Calculated properties

## Al2SeS (#160)
PET-OMat-S+D3(BJ) (machine-learned potential) results
formation energy: -0.77 eV atom⁻¹